Computed values

Compound  Symmetry  Theory  Smallest first-neighbour distance of gold [Å]  Maximum distance from Au to its first-shell neighbors [Å]
AuCu3Sn4  P2/m  DFT (PBEsol)  2.568  2.811
PdAu4Cu3Sn4 intermetallic  C2/m  r2SCAN meta-GGA  2.653  2.963
Au3CuSn4 intermetallic  P2/m  r2SCAN meta-GGA  2.728  2.971
Ir2Au2Ga3Al3 intermetallic  Pm  DFT-LDA  2.472  3.133